Calculated properties

At the r2SCAN+rVV10 level, NdTcB$_{2}$O$_{8}$ (P$\bar{1}$, No. 2) shows a scattering efficiency of the strongest Raman line above 50 cm⁻¹ of 77.5 10⁻⁹ per cm and steradian, a scattering efficiency of all the Raman lines above 50 cm⁻¹, longitudinal ones aside of 640.7 10⁻⁹ per cm and steradian, a share of the strongest Raman line in the spectrum's area of 12 % and a highest vibration at Γ, without the longitudinal shift of 1461 cm⁻¹.